Calculated properties

1. AlOBr [Pmmn]: r²SCAN+rVV10 with independent particles and G0W0's gap electronic permittivity by independent particles 3.16